| Crystal | Case | Theory | Result |
|---|---|---|---|
| aqueous [Zr(C10H14N2O8)(H2O)2]²⁺ | dodecahedral, singlet, ligand bound by 2 amine N and 4 carboxyl O, protonated at carboxyl O ×2; ligand, in any protonation state: ethylenediaminetetraacetate | B3LYP-D4/C-PCM with no outer waters | O-H bond length of the most positive H 0.980 Å; zero-point energy 824.7 kJ/mol; coordination number of Zr 8 |
| aqueous [Sn(HPO4)(OH)3(H2O)2]⁻ | octahedral, singlet, ligand bound by 1 phosphoryl O, protonated at phosphoryl O; ligand, in any protonation state: phosphate | B3LYP-D4/C-PCM with no outer waters | O-H bond length of the most positive H 0.972 Å; zero-point energy 304.8 kJ/mol; coordination number of Sn 6 |
| [FeCl2(OH)(H2O)2]− in water | trigonal bipyramidal, quintet | B3LYP-D4/C-PCM with no outer waters | O-H bond length of the most positive H 0.971 Å; zero-point energy 160.4 kJ/mol; coordination number of Fe 5 |